First-principles data

orthorhombic silver antimony sulfide (Pnma) (biaxially strained by +1% in the (010) plane) was studied in HSE, where its effective mass of electrons equals 0.36 mₑ.
monoclinic C5H5ClIAs (P21/m) (pressurized to 1 GPa) was studied in r2SCAN+D3(BJ) (remark: doubtful), where its effective mass of electrons equals 1.53 mₑ.
Within PBEsol+D3(BJ), S (P3221) (at 0.5 GPa) is found to have an effective mass of electrons of 0.72 mₑ.
cubic Ca1 O6 Pb2 Zr1 (F-43m) was studied in GGA-PBEsol, where its effective mass of electrons equals 0.34 mₑ.
rhombohedral Au1 S2 Sc1 (R-3m) was studied in GGA-PBEsol (remark: doubtful), where its effective mass of electrons equals 0.64 mₑ.
F (Fmmm) was studied in HSE06+D3, where its effective mass of electrons equals 1.59 mₑ.
Within GGA-PBEsol, monoclinic In1 Na4 Sc1 Se8 Y2 (C2/m) is found to have an effective mass of electrons of 0.16 mₑ.
rhombohedral Hf3 Se5 Te1 (R3) was studied in N12 (remark: doubtful: the gap is so narrow that the bands may be inverted), where its effective mass of electrons equals 0.43 mₑ.